Simulation summary

Compound, Theory, Ta-Si distance (new bond in the first product) [Å], Ta-Si Mayer bond order (new bond in the first product), Hirshfeld charge on the Ta in the first product [e], H-N distance (new bond in the second product) [Å], H-N Mayer bond order (new bond in the second product)
gas-phase silylation reaction Ta(N(CH₃)₂)5 + SiH₂Cl₂ → Ta(N(CH₃)₂)4(SiHCl₂) + HN(CH₃)₂, ωB97X-D3(BJ), 2.63, 0.82, 0.60, 1.01, 0.98